First-principles data

Q: What does RPA@r2SCAN give for trigonal Li2MgNi3H9 in P-3m1?
A: The alloy formation enthalpy from the Pm-3m parent compounds LiNiH3 and MgNiH3 is -32.24 meV per atom.